When Zn2(SeO4)(TeO3) (P21, no. 4) is calculated with DFT (r2SCAN), the highest linear electro-optical (Pockels) coefficient is 3.99 pm/V, the maximum n³r is 27.6 pm/V and the maximum n³r/ε with ε along the applied field is 2.49 pm/V. We ran DFT (r2SCAN) on thallium tetrafluoroaluminate (TlAlF4) (C2/c, no. 15) (T = 300 K) and found that its cubic force at classical thermal amplitudes (% of harmonic) is 16, its percent 4-phonon contribution to τ⁻¹ of heat-carrying phonons is 21 and its off-diagonal contribution to lattice thermal conductivity in percent is 19. When SrLa2TiN4 (Cmcm, no. 63) is calculated with DFT (r2SCAN) (remark: has imaginary modes), the ε_inf is 7.04, the refr. index is 2.65, the refractive index anisotropy (Δn) is 0.106, the sub-gap reflectivity R is 0.205, the electronic polarizability is 22.6 Å³ per formula unit and the highest polar LO phonon frequency is 802 cm⁻¹. We ran r2SCAN+rVV10 on ordered KI0.5Br0.5 (R-3m, no. 166) and found that its ω_max is 156 cm⁻¹, its highest long-wavelength LO phonon frequency ωLO is 156 cm⁻¹, its DOS-weighted average phonon frequency ωav is 88 cm⁻¹, its Debye temperature from the first moment of the phonon density of states is 169 K, its largest phonon DOS gap is 16 cm⁻¹ and its energy of zero-point lattice vibrations is 16.3 meV per atom. We ran r2SCAN with spin–orbit coupling on valence-band holes in half-Heusler HoNiSb (remark: The undoped crystal's own electrons and holes change the coefficient by 10 μV/K or more up to 10¹⁹ per cm³ at 600 K and up to 10²⁰ at 900 K, and the second set's often at heavier doping and lower temperature too. Those values hang on the gap, and on giving electrons and holes the same relaxation time. In the DFT code and without spin-orbit coupling, HSE06 gives these bands a gap of 0.44 eV) and found that its absolute Seebeck coefficient S(T = 600 K) at doping level N = 1e+18 cm⁻³ is 129 μV/K, its absolute Seebeck coefficient S(T = 600 K) at doping level N = 1e+19 cm⁻³ is 326 μV/K, its absolute Seebeck coefficient S(T = 600 K) at doping level N = 1e+20 cm⁻³ is 194 μV/K and its absolute Seebeck coefficient S(T = 600 K) at doping level N = 1e+21 cm⁻³ is 64 μV/K. When AsPO4 (Pnma, no. 62) is calculated with r2SCAN+rVV10, the single-axis rms displacement u_rms (As, 0 K) is 0.041 Å, the single-axis rms displacement u_rms (P, 0 K) is 0.042 Å and the single-axis rms displacement u_rms (O, 0 K) is 0.060 Å. We ran HSE06 with spin–orbit coupling on mixed-valence perovskite CsAuCl3 and found that its 600 K thermoelectric power (TEP) without doping is -50 μV/K and its 900 K thermoelectric power (TEP) without doping is -39 μV/K. When CaAlH5 (P21/c) is calculated with DFT (r2SCAN), the ε_inf is 4.11, the ionic contribution to the dielectric constant is 6.76, the refr. index is 2.03, the refractive index anisotropy (Δn) is 0.055, the sub-gap reflectivity R is 0.115 and the electronic polarizability is 8.42 Å³ per formula unit. We ran DFT (r2SCAN) on cesium iodate (CsIO3) (Pmn21, no. 31) and found that its √⟨u_a²⟩ of Cs at 298 K is 0.137 Å, its rms vibrational amplitude of Cs in the b direction at 298 K is 0.139 Å, its u_rms of Cs along c at 298 K is 0.138 Å, its √⟨u_a²⟩ of I at 298 K is 0.111 Å, its rms vibrational amplitude of I in the b direction at 298 K is 0.110 Å and its u_rms of I along c at 298 K is 0.106 Å. When Sc4Se5S (C2/m) is calculated with DFT (r2SCAN), the single-axis rms displacement u_rms (Sc, 0 K) is 0.049 Å, the single-axis rms displacement u_rms (Se, 0 K) is 0.043 Å and the single-axis rms displacement u_rms (S, 0 K) is 0.052 Å. We ran DFT (r2SCAN) on TiRu3O8 (Immm) (remark: without LO-TO splitting) and found that its highest Γ-point phonon frequency is 736 cm⁻¹. We ran r2SCAN+U on Ba2BiFeO6 (Fm-3m, no. 225) and found that its single-axis rms displacement u_rms (Ba, 0 K) is 0.035 Å, its single-axis rms displacement u_rms (Bi, 0 K) is 0.025 Å, its single-axis rms displacement u_rms (Fe, 0 K) is 0.039 Å and its single-axis rms displacement u_rms (O, 0 K) is 0.063 Å. When Y4Te2SeS4 (C2/m, no. 12) is calculated with r2SCAN with spin–orbit coupling, the Seebeck coefficient at zero doping and 900 K with 1/τ(E) ∝ DOS(E) is -787 μV/K. When ZnPt3O8 (R-3m, no. 166) is calculated with r2SCAN+rVV10 (remark: without LO-TO splitting), the highest Γ-point phonon frequency is 618 cm⁻¹. We ran DFT (r2SCAN) on SrSi7P10 (P1, no. 1) (T = 600 K) and found that its cubic force at classical thermal amplitudes (% of harmonic) is 21, its percent 4-phonon contribution to τ⁻¹ of heat-carrying phonons is 21 and its off-diagonal contribution to lattice thermal conductivity in percent is 33. We ran r2SCAN+U on La4Ni3O10 (I4/mmm) (remark: has imaginary modes; may be too low, without LO-TO splitting) and found that its ω_max is 660 cm⁻¹. We ran HSE06 with spin–orbit coupling on valence-band holes in PtSe (P42/mmc, no. 131) and found that its absolute Seebeck coefficient S(T = 600 K) at doping level N = 1e+18 cm⁻³ is 691 μV/K, its absolute Seebeck coefficient S(T = 600 K) at doping level N = 1e+19 cm⁻³ is 493 μV/K, its absolute Seebeck coefficient S(T = 600 K) at doping level N = 1e+20 cm⁻³ is 298 μV/K and its absolute Seebeck coefficient S(T = 600 K) at doping level N = 1e+21 cm⁻³ is 131 μV/K. When Rh2VSn (I4/mmm, no. 139) is calculated with DFT (r2SCAN), the ω_max is 257 cm⁻¹, the DOS-weighted average phonon frequency ωav is 161 cm⁻¹, the Debye temperature from the first moment of the phonon density of states is 309 K, the largest phonon DOS gap is 0 cm⁻¹, the energy of zero-point lattice vibrations is 29.9 meV per atom and the specific heat capacity at constant volume cV (T = 298 K) is 0.252 J g⁻¹ K⁻¹. We ran DFT (r2SCAN) on tetragonal double perovskite barium holmium tantalate and found that its static relative permittivity is 36.3. As measured, BaHo0.5Ta0.5O3 (alloy, Fm-3m) has a static permittivity of 34 (ceramic, microwave frequency). When La2SiO4(CO3) (P-1, no. 2) is calculated with DFT (r2SCAN), the single-axis rms displacement u_rms (La, 0 K) is 0.034 Å, the single-axis rms displacement u_rms (Si, 0 K) is 0.041 Å, the single-axis rms displacement u_rms (C, 0 K) is 0.051 Å and the single-axis rms displacement u_rms (O, 0 K) is 0.060 Å. We ran hybrid DFT (HSE06) on LaYCu2O2Te2 (P4mm, no. 99) and found that its ε_inf is 7.34, its refr. index is 2.71, its refractive index anisotropy (Δn) is 0.187, its sub-gap reflectivity R is 0.212 and its electronic polarizability is 25.4 Å³ per formula unit. When Tl2Au4S3 (Pmmn, no. 59) is calculated with DFT (r2SCAN), the ω_max is 364 cm⁻¹, the DOS-weighted average phonon frequency ωav is 136 cm⁻¹, the Debye temperature from the first moment of the phonon density of states is 261 K, the largest phonon DOS gap is 86 cm⁻¹, the energy of zero-point lattice vibrations is 25.3 meV per atom and the specific heat capacity at constant volume cV (T = 298 K) is 0.164 J g⁻¹ K⁻¹. We ran DFT (r2SCAN) on ScTe2 (Immm, no. 71) and found that its electron–phonon coupling constant λ is 0.45, its share of the total EPC constant due to the three lowest-frequency phonon branches is 30 %, its superconducting transition temperature is 0.45 K, its superconducting critical temperature Tc (anisotropic calculation) is 0.47 K, its superconducting transition temperature from the McMillan formula is 0.54 K and its superconducting transition temperature from the Allen–Dynes formula is 0.55 K. When TiMnIrSi (F-43m) is calculated with DFT (r2SCAN), the specific heat capacity at constant volume cV (T = 298 K) is 0.271 J g⁻¹ K⁻¹. When Cs2VF4 (I4/mmm, no. 139) (T = 300 K) is calculated with r2SCAN+U, the 50% thermal conductivity accumulation frequency at 100 nm grain size is 47 cm⁻¹ and the 90% thermal conductivity accumulation frequency at 100 nm grain size is 258 cm⁻¹. We ran r2SCAN+U on AlCrMoO6 (P42nm, no. 102) (T = 300 K) and found that its 50% thermal conductivity accumulation frequency at 100 nm grain size is 137 cm⁻¹ and its 90% thermal conductivity accumulation frequency at 100 nm grain size is 297 cm⁻¹. We ran DFT (r2SCAN) on rhombohedral aluminium carbide and found that its mean αL (1000 K) is 8.5 ×10⁻⁶ K⁻¹ and its mean αL (1300 K) is 8.7 ×10⁻⁶ K⁻¹. We ran r2SCAN+U on olivine lithium manganese arsenate and found that its centroid of the Li-projected phonon DOS is 292 cm⁻¹, its centroid of the Mn-projected phonon DOS is 189 cm⁻¹, its centroid of the As-projected phonon DOS is 326 cm⁻¹ and its centroid of the O-projected phonon DOS is 446 cm⁻¹. We ran DFT (r2SCAN) on ordered In0.5Ga0.5F3 (R-3, no. 148) (T = 300 K) and found that its lattice thermal conductivity along the a axis within a single 100 nm grain is 4.3 W/(m K), its lattice thermal conductivity along the b axis within a single 100 nm grain is 4.3 W/(m K) and its lattice thermal conductivity along the c axis within a single 100 nm grain is 5.6 W/(m K). We ran hybrid DFT (HSE06) on CsKNi(CN)4 (C2/c) and found that its ε_inf is 2.47, its refr. index is 1.57, its refractive index anisotropy (Δn) is 0.176, its sub-gap reflectivity R is 0.049 and its electronic polarizability is 16.8 Å³ per formula unit. We ran r2SCAN+U on Ba2Co2ClF7 (P21/m, no. 11) and found that its √⟨u_a²⟩ of Ba at 298 K is 0.108 Å, its rms vibrational amplitude of Ba in the b direction at 298 K is 0.094 Å, its u_rms of Ba along c at 298 K is 0.091 Å, its √⟨u_a²⟩ of Co at 298 K is 0.091 Å, its rms vibrational amplitude of Co in the b direction at 298 K is 0.084 Å and its u_rms of Co along c at 298 K is 0.088 Å. We ran r2SCAN with spin–orbit coupling on Cu2HgSnS4 (Pmn21, no. 31) (remark: The undoped crystal's own electrons and holes change the coefficient by 10 μV/K or more up to 10¹⁹ per cm³ at 300 K, up to 10²⁰ at 600 K and up to 10²⁰ at 900 K, and the second set's often at heavier doping and lower temperature too. Those values, of which some even have their sign reversed, hang on the gap, and on giving electrons and holes the same relaxation time. r2SCAN usually makes a gap too narrow. HSE06 gives these bands a gap of 0.74 eV) and found that its intrinsic carrier concentration ni at T = 300 K is 1.3e+18 cm^-3, its intrinsic carrier concentration ni at T = 600 K is 6.8e+18 cm^-3 and its intrinsic carrier concentration ni at T = 900 K is 1.8e+19 cm^-3.